| Compound | Space group | Case | Theory | Result | observed |
|---|---|---|---|---|---|
| hexagonal BaGeTeO₆ | P6̄c2 | - | r2SCAN | mass per unit volume 5.46 g/cm3; energy relative to competing phases -62 meV per atom; cohesive energy 4.76 eV atom⁻¹ | - |
| cubic Al₃Mn | Pm3̄m | (110) slab | r2SCAN | E_surf 1.19 J m⁻² | - |
| SrHgSn | P63mc | - | r2SCAN+rVV10 | plasma frequency for light polarized along a 1.58 eV; ωp,b 1.58 eV; plasma frequency along the c axis 1.09 eV; ħω_p (largest principal component) 1.58 eV | - |
| orthorhombic LaAsTe | Pnma | - | r2SCAN+D4 | shear modulus G 38 GPa; Young's modulus E 95 GPa | - |
| ZB GaAs | - | - | G0W0 from r2SCAN | theoretical G0W0 quasiparticle gap used in the ionisation rate calculation 1.57 eV; hole energy at the onset of rapid impact ionization from G₀W₀ 5.5 eV; electron lifetime τ(Ec + 15 eV) from G_0W_0 0.55 fs | band gap = 1.43 eV (sphalerite, at Γ) |
| Ag2CuRuO4 | P2/m | - | r2SCANh | theoretical E_gap 1.25 eV | - |
| triclinic V₂Li₆O₇ | P1̄ | - | r2SCAN | magnetization M 0.00 μB per atom | - |
| double perovskite BiLuSr₂O₆ | - | - | r2SCAN | bulk elastic modulus 135 GPa | - |